Calculated properties

crystal	space group	case	functional	result
SnOS	P213	-	PBE	cell parameter a 5.807 angstrom
ordered Hf0.5Ti0.5Si(010)	Pmc2_1, #26	film thickness 5.1 Å	r²SCAN+D3(BJ)-ATM+SOC	E_vac − E_F 4.17 eV